Simulation summary

Q: What does PBEsol ΔSCF on r2SCAN+rVV10 geometries give for an O atom (bonded to H and C, and to Zn of the surface; donating an H bond to O) of intact adsorbed iPrOH on bare non-crystalline InGaZnO4 (coverage 0.86 per nm²) (remark: its lab check passed, but had no case like this; one small patch, and a learned potential made the glass)?
A: The O 1s core-level binding energy (CLBE, from the surface's pre-adsorption vacuum level, aligned to one measured peak) is 538.66 eV and the XPS chemical shift of O 1s from the substrate component is 2.58 eV.

Task: estimate the DD-PBE0 on HSE06 geometries result for B on C's site next to interstitial H in 4H-SiC (space group P63mc) (4H polytype, charge -1, spin 1/2, on the quasi-cubic site of C, about Cs symmetry, nucleus: B with 1 H at 1.31 Å and 4 Si at 1.93 to 1.99 Å, part of the defect, 1.31 Å from the atom with the most spin) (remark: this charge is never the stable one).
Answer: CQ(¹¹B) 1.13 MHz and atomic spin population (Voronoi partitioning) 0.078 electrons

Task: estimate the rev-vdW-DF2//r2SCAN+rVV10 result for hydroxylated rutile SnO2(110), with 4.7 terminal OH and 4.7 bridging OH per nm², after adsorbing 4.7 HF per nm² (1.29 nm² cell) (remark: sensitive to the slab's thickness).
Answer: vacuum potential energy step change from the unmodified surface, relative to the deep-slab potential -0.14 eV

Task: estimate the transition-state theory on r2SCAN+rVV10 result for the reaction Hf(NMe2)4 → Hf(NMe2)3* + NMe2* (Hf(NMe2)4 = tetrakis(dimethylamido)hafnium) at a full inhibitor layer of pyridine (bound by pyridine → C5H4N* + ½ H2; 4.6 per nm²) on bare Mo(110) (1.54 nm² cell, gas at 10 Pa) (remark: not checked against measurements; a higher saddle may lie on the way; with estimated vibrations).
Answer: log10 of the forward prefactor in s⁻¹ at 250 °C, with the adsorbed state as the initial state 9.0 and log10 of the first-order rate constant for reaction of the adsorbed species, in s⁻¹, at 250 °C -25.8

Q: What does r2SCAN with semicore states give for an O atom (bonded to 1 In and 3 Zn at 1.97 to 2.26 Å) in amorphous In-Zn-O with In:Zn = 1:3 (defect-free, quenched sample 1) (remark: such values missed their lab check; a learned potential made the glass)?
A: The oxygen-17 quadrupolar coupling C_Q is -3.24 MHz.

Task: estimate the rev-vdW-DF2 result for the band of the bend of OH bonded to Si (the higher in wavenumber of 2 such; one mode per cell) at the reacting site before the step O-SiH2I* + H2O → O-SiH2(OH)* + HI (earlier: SiH2I2 binds at O-H and loses I as HI) on α-cristobalite SiO2(101) with 4.9 single silanols per nm² (1.6 nm² cell) (remark: such values missed their lab check in r2SCAN+rVV10).
Answer: harmonic frequency 901 cm^-1

Q: What does HSE06//r2SCAN+rVV10 give for the reaction O(surface) + 1/2 S2(g) → S(surface) + 1/2 O2(g) on S-substituted wurtzite ZnO(10-10) (0.7 O per nm² replaced, starting from the bare surface) (1.34 nm² cell) (remark: not checked against measurements)?
A: The mean reaction energy between zero coverage and this coverage is 0.44 eV.

Q: What does HSE06 give for Ru on Ge's site in rutile GeO2 (space group P42/mnm) (in its lowest form at each charge) (remark: the supercell may bias an open shell's anisotropy; not checked against measurements)?
A: The min eig(Pij), elastic dipole tensor, q = +1, EF − E_VBM = 0 (positive for expansion) is 3.7 eV, the middle of the three eigenvalues of the elastic dipole P, charge state q = +1, Fermi level pinned at the VBM, P > 0 for expansion is 8.3 eV and the largest principal value of the elastic dipole tensor in charge state +1 with the Fermi level at the VBM (positive for lattice expansion) is 9.0 eV.

Q: What does LDA on r2SCAN geometries give for the I1-type BSF on (0001) in zirconium (Zr) (space group P63/mmc) (under 2% compressive biaxial strain in the plane) (remark: not checked against measurements)?
A: The fault energy per unit area is 138 mJ/m².

Q: What does transition-state theory on rev-vdW-DF2//r2SCAN+rVV10 give for the reaction Hf(NMe2)4 → C8H23HfN4* + H* (by C-H scission, on the surface's metal atoms; Hf(NMe2)4 = tetrakis(dimethylamido)hafnium) at a full inhibitor layer of butylphosphonic acid (bound by BuPO3H2 → PC4H10O3* + ½ H2; 5.6 per nm²), less one molecule per cell, on clean TiN (100) facet (1.78 nm² cell, gas at 10 Pa) (remark: not checked against measurements; from a constrained structure, not a true saddle; the final products' energy is unknown; with estimated vibrations)?
A: The log10(net TOF / s⁻¹) at 150 °C, without competing reactions is -48.5, the log10(net TOF / s⁻¹) at 250 °C, without competing reactions is -40.7 and the log10(net TOF / s⁻¹) at 350 °C, without competing reactions is -35.3.

Q: What does r2SCAN + Boltzmann transport give for magnesium metal (Mg) (space group I4/mmm) (remark: in this method it relaxed into a higher symmetry; the lattice has imaginary phonons at 295 K in one or more functionals)?
A: The electrical resistivity due to phonon scattering at 295 K, current along a is 3.28 μΩ-cm, the ρph along the c axis at 295 K is 3.29 μΩ-cm and the phonon-limited electrical resistivity at 295 K, averaged over directions is 3.29 μΩ-cm.

Task: estimate the HSE06 on r2SCAN geometries result for an interstitial Li atom in normal-density a-SiO2 generated by bond switching (charge +1, Fermi level at mid-gap, mean over cells' lowest sites) (remark: not checked against measurements; the glass is a bond-switching model).
Answer: incorporation energy relative to an isolated Li atom -3.52 eV

Q: What does optB88-vdW//rev-vdW-DF2 give for the reaction Mo(NH)F* → MoNF* + H* on Mo/N-terminated β-Mo2N(001) (remark: this method puts whole depositions too far uphill)?
A: The ΔE_rxn (species adsorbed separately) is 0.19 eV.

Q: What does r2SCAN+rVV10//rev-vdW-DF2 give for CH2CHCHCH2* → CH2CHCCH2* + H* on Ru(10-15) (remark: the same calculation in rev-vdW-DF2 missed its lab check)?
A: The ETS − EIS, with the adsorbed reactant as initial state is 0.90 eV and the transition-state energy relative to the gas-phase reactant is -2.67 eV.

Task: estimate the RPBE on r2SCAN+rVV10 geometries result for one vanadium atom on an unsupported 1H-phase WSe2 monolayer with one selenium vacancy on the upper side (remark: not checked against measurements; from below, a trap on the path costs more to leave).
Answer: Eb(top→bottom) through the sheet, referenced to the landing site 2.89 eV and through-layer migration barrier for an atom landing on the lower face, relative to its landing site 0.67 eV

Task: estimate the PBEsol ΔSCF on r2SCAN geometries result for As on Ga's site in zinc-blende GaAs (space group F-43m) (charge +2, atom: Ga with 4 As at 2.43 to 2.51 Å, 4.1 Å from the defect) (remark: such values missed their lab check, which had only other elements; one k-point can split like atoms by about 0.3 eV).
Answer: EB(Ga 2p) − EB(Ga 2p, perfect crystal) 0.48 eV

Q: What does BEEF-vdW on rescaled rev-vdW-DF2 geometries give for substitutional Cl at the Ni site 0.2 Å below the Al/Ni-terminated NiAl(110) surface (Cl relaxes off the site) (remark: the same calculation in rev-vdW-DF2 missed its lab check on pure metals)?
A: The substitutional defect formation energy E_f (Cl source: gaseous HCl − ½ H2, Ni sink: ferromagnetic solid Ni) is -0.13 eV and the segregation energy ΔE_seg referenced to a like site 4.2 Å beneath the surface (negative values favour this site) is -4.50 eV.

Task: estimate the rev-vdW-DF2 result for CH3I* → CH3* + I* on Co(0001).
Answer: length of the breaking C-I bond in the transition state 3.20 angstrom, rigid-slab imaginary frequency at the first-order saddle point, given as a positive number 80 cm^-1, transition-state net Bader charge of the adsorbate -0.20 e and zero-point vibrational energy correction to the forward reaction barrier -0.12 eV

Q: What does r2SCAN-D4//ωB97X-D3(BJ) give for cleavage of the GeH2–AsH3 bond in gas-phase GeH2(AsH3) (remark: not checked against measurements)?
A: The 0 K bond dissociation energy is 0.82 eV.

Task: estimate the r2SCAN result for the asymmetric 48.9° grain boundary (1 -4 0)/(-10 -2 7) (Σ51) in fluorite CoSi2.
Answer: radius of the largest empty sphere, measured to the nearest nucleus 2.45 angstrom

Task: estimate the ωB97M-V/C-PCM//B3LYP-D4 result for the breaking of the Si-O bond in a cluster model of SiO2, Si(OH)2F-OSi(OH)3, on reaction with OH⁻ in the aqueous phase (3 further explicit waters, etchant at 1 mol/L, associative path) (remark: this method missed its lab check; the change with temperature is unreliable).
Answer: log₁₀(k_TST/s⁻¹) per bond (80 °C, [etchant] = 1 M) 6.2

Q: What does r2SCAN give for C on O's site next to Mg on Zr's site in monoclinic ZrO2 (space group P21/c) (charge +2, at a 3-fold site of O, C1 symmetry)?
A: The interatomic distance d_C–O from the defect C, averaged over 2 adjacent O atoms is 1.319 angstrom and the net integrated spin magnetization is 0 μB.

Task: estimate the r2SCAN+rVV10 result for a lone W adatom on an Si-doped W(110) surface (1/4 of top-layer sites substituted) (remark: not checked against measurements; the added element's arrangement is assumed).
Answer: Ed (hopping, easiest direction) 1.438 eV and activation energy for adatom exchange with a surface atom 0.566 eV

Q: What does r2SCAN+rVV10 give for bis(ethylcyclopentadienyl)ruthenium adsorbed on a full inhibitor layer of 1,3-dimethylimidazol-2-ylidene (bound by IMe → C5H7N2* + ½ H2; 3.4 per nm²), less one molecule per cell, on Cu (111), bare (1.48 nm² cell)?
A: The minimum interatomic distance between Ru of the adsorbed molecule and H of the inhibitor layer is 3.06 angstrom, the Δz of the precursor's Ru from the undisturbed layer's top heavy atom, positive above it is 1.7 angstrom and the Q_Bader(adsorbate) is 0.00 e.

Task: estimate the r2SCAN ΔSCF on HSE06 geometries result for a Si atom (bonded to 1 H at 1.47 Å and 3 N at 1.69 to 1.79 Å; 1.7 Å from the defect's centre; 3.6 Å into the amorphous Si3N4 from the interface) at an N dangling bond (backed by three Si) (charge -1; 5.1 Å into the amorphous Si3N4 from the interface) in a stack of Si3N4 on Si(111) (remark: atoms' shifts narrowly missed their lab check; one small model of the interface; the frozen core made Si's shifts 12% too large in test molecules).
Answer: Si 2p core-level shift relative to the same atom in the defect-free structure -1.08 eV

Q: What does transition-state theory on optB88-vdW//r2SCAN+rVV10 (no better than guessing on published processes) give for the initial uptake of MoO2Cl2 after the inhibitor butyltrihydroxysilane (100 Pa; a layer with a one-molecule gap in each cell wherever it stays) on bare TiN(100) versus amorphous Al2O3 with 7.2 OH per nm² (precursor at 10 Pa) (remark: r2SCAN+rVV10 missed its lab check on sticking probabilities; first steps on ideal surfaces, not a film's selectivity; one patch of a glass that a learned potential made; the limits are for a further step that takes 1 s or no time; the slab has a lower form; this approach missed its lab check on selectivity; uptake on Al2O3 may be too high; uptake on TiN(100) is rough)?
A: The lower bound on log10 of the TiN(100):Al2O3 uptake-rate ratio at 250 °C is -4.8, the lower bound on log10 of the TiN(100):Al2O3 uptake-rate ratio at 400 °C is -7.8, the upper limit of log10 of the uptake rate on TiN(100) over that on Al2O3 at 250 °C is -2.2 and the upper limit of log10 of the uptake rate on TiN(100) over that on Al2O3 at 400 °C is -2.6.

Q: What does r2SCAN+rVV10 give for single Cs atom on unsupported 1H-phase WS2 monolayer with one W atom removed (at the transition state for passing through)?
A: The sheet deformation energy is 2.60 eV.

Task: estimate the r2SCAN+rVV10 result for Lu-Ta co-doped Pbcn HfO2 (3.12 cat.% Lu, 3.12 cat.% Ta) (stress-free, one quasi-random Hf30LuTaO64 cell).
Answer: O effective coordination number 2.9 and average first-shell bond length of O 2.079 angstrom

Q: What does RPBE at r2SCAN's lattice give for Al on Y's site next to Zr on Y's site in cubic Y2O3 (space group Ia-3) (charge -1, C1 symmetry) (remark: the structure may be metastable in r2SCAN)?
A: The interatomic distance d_Al–O from the defect Al, averaged over 3 adjacent O atoms is 1.853 angstrom.

Q: What does rev-vdW-DF2 with HSE06 band edges give for the Rh_Ge defect in GeSi3 (space group P-4m2) (an ordered alloy, with the pure elements as reservoirs) (remark: not checked against measurements)?
A: The ΔHf (EF = E_VBM + Eg/2) is 0.38 eV and the favored charge state for the Fermi level at the gap center is 1 e.

Task: estimate the r2SCAN result for the (N_i–H_i) defect complex in monoclinic hafnia (net spin 1 μB at charge -1 and 0 μB at charge -2, in a metastable form at charge -2) (remark: one charge is never the lowest (negative U); the same atoms are lower as another defect; such energies were too low in their lab check).
Answer: vertical emission energy for radiative electron capture at charge state -1 0.83 eV and vertical photoionisation energy for electron release from charge state -2 3.84 eV

Task: estimate the HSE06 result for a vanadium interstitial in diamond cubic silicon (space group Fd-3m) (charge +2, 3 unpaired electrons).
Answer: interatomic separation r(V-Si) for the 4 Si atoms closest to V 2.47 angstrom, harmonic vanadium–silicon stretch constant for the 4 closest silicon atoms 4.8 eV/Å², d(V–Si) for the 5th–10th nearest Si atoms 2.75 angstrom and V–Si stretching force constant for the 5th to 10th nearest Si atoms 2.4 eV/Å²